Computed values

Q: What does r²SCAN give for a two-dimensional structure of FePb2C6N6 (space group P-3) (layer count 1)?
A: The calculated band gap is 3.9 eV.